Calculated properties

The (0 1 0) face of BaCuCrTe₃ (space group P2₁/m) (thickness t = 8.4 Å) was studied in r2SCAN, where its work function equals 4.17 eV.
The (112̄0) face of NbMoN (space group P3m1) (thickness t = 7.7 Å) was studied in r2SCAN, where its work function equals 3.75 eV.
A (110) film of MnPd₄Cu₄ (slab thickness of about 11 Å, indexed in the ordered cell, Cu atoms nearest the surface replaced with Zn) was studied in r2SCAN, where its work function equals 4.64 eV.
The (0 0 1) face of Hf₃CoGa₃ (space group C2/m) (thickness t = 12.4 Å) was studied in r²SCAN+rVV10, where its work function equals 4.24 eV.
Within HSE06, the (1 0 0) face of Pt₅Al (space group C2/m) (thickness t = 17.2 Å) is found to have a work function of 5.36 eV.
The (110) surface of WSi (space group P4/nmm) (11.2 Å film) was studied in LDA, where its work function equals 4.78 eV.
The (010) surface of ScHfAu4 (space group C2/m) (7.0 Å film) was studied in r²SCAN+SOC, where its work function equals 4.06 eV.
A (010) film of RhCu₅ (thickness ≈ 7 Å) was studied in HSE06, where its work function equals 4.59 eV.
Within HISS, the (1 1 0) face of Y₂IrIn (space group P4/mmm) (thickness t = 9.7 Å) is found to have a work function of 3.55 eV.
Within optB88-vdW, the (1 1 1) face of L12 TiIr₃ (thickness t = 4.4 Å) is found to have a work function of 5.01 eV.
The (112̄0) face of LaPdCuGa (space group R3m) (thickness t = 8.7 Å) was studied in PBEsol, where its work function equals 3.85 eV.
A (10-10) film of Sr₆RhSb₂ (thickness ≈ 8 Å, indices referred to the ordered cell) was studied in r2SCAN, where its work function equals 2.54 eV.
The (001) surface of V7Mo2 (space group C2/m) (8.5 Å film) was studied in AM05, where its work function equals 3.13 eV.
The (0 1 0) face of ScZrGa₄ (space group Imm2) (thickness t = 13.1 Å) was studied in PBEsol, where its work function equals 4.36 eV.
The (1 1 0) face of Sc₈C₂N₃ (space group C2/m) (thickness t = 5.5 Å) was studied in r2SCAN, where its work function equals 3.13 eV.
The (0001) surface of MnPt2Sn4 (space group R-3m) (9.1 Å film) was studied in r2SCAN, where its work function equals 4.13 eV.
The (0 1 0) face of Sr₃Al₂Sn₄ (space group C2/m) (thickness t = 9.1 Å) was studied in v2-sregTM, where its work function equals 3.42 eV.
Within v2-sregTM, the (1 1 0) face of SnSeTe (space group C2/m) (thickness t = 7.6 Å) is found to have a work function of 4.90 eV.
A (11-20) film of Y₄C₂Te (thickness ≈ 7 Å, indices referred to the ordered cell) was studied in PBEsol, where its work function equals 2.93 eV.
Within PBEsol, the (11-20) surface of Ca2RhAl (space group R3m) (8.4 Å film) is found to have a work function of 3.30 eV.
The (111) surface of MnSb2 (space group Pa-3) (7.5 Å film) was studied in r2SCAN, where its work function equals 4.68 eV.
Within HSE06, the (112̄0) face of Zr₂TiN (space group P6₃/mmc) (thickness t = 7.9 Å) is found to have a work function of 3.05 eV.
Within r²SCAN+SOC, the (1 1 0) face of V₃Ag₂ (space group I4/mmm) (thickness t = 6.4 Å) is found to have a work function of 4.38 eV.
The (010) surface of Ag6ZnGa5 (space group C2/m) (4.4 Å film) was studied in HSE06, where its work function equals 4.44 eV.
The (101̄0) face of Ti₃TaSn₂ (space group P3̄m1) (thickness t = 16.1 Å) was studied in r²SCAN+SOC, where its work function equals 4.22 eV.
Within r2SCAN, the (1 0 0) face of AgIn₅Sb (space group I4mm) (thickness t = 4.9 Å) (remark: doubtful: the cell's symmetry or starting geometry may have kept it from a lower structure) is found to have a work function of 4.07 eV.
A (0001) film of Rh₂Ni₃ (thickness ≈ 10 Å, indexed as {111} in the underlying cubic cell, Pt substituted for the outermost Ni) was studied in PBEsol+SOC, where its work function equals 5.66 eV.
The (0 0 1) face of Ba₂AgO₄ (space group I4/mmm) (thickness t = 6.4 Å) was studied in PBEsol, where its work function equals 3.61 eV.
The (1 1 0) face of Fe₄GaAl₅ (space group P4/mmm) (thickness t = 4.1 Å) was studied in PBEsol+SOC, where its work function equals 4.42 eV.
The (112̄0) face of Hf₄AuZnC₂ (space group P6̄m2) (thickness t = 6.5 Å) was studied in PBEsol, where its work function equals 3.22 eV.
Within TM, a (100) film of Pd₂AuIn₂ (slab thickness of about 11 Å, indexed in the ordered cell, In atoms nearest the surface replaced with Sb) is found to have a work function of 4.59 eV.
Within r²SCAN+SOC, the (0 0 1) face of Hf₂CoN₂ (space group I4/mmm) (thickness t = 5.8 Å) (remark: doubtful) is found to have a work function of 3.31 eV.